Simulation summary

When substitutional Ge on the Mg site in rocksalt MgO (charge +1, spin 1/2, about Oh symmetry, nucleus: Mg with 6 O at 2.07 to 2.15 Å, 4.24 Å from the atom with the most spin, mean of 6 alike) is calculated with r²SCAN on HSE06 geometries (remark: this charge is never the stable one; the isotropic part lacks core polarization), the A_iso(²⁵Mg) is -4.50 MHz and the axial component b of the ²⁵Mg hyperfine tensor (A_∥ = A_iso + 2b) is -0.38 MHz.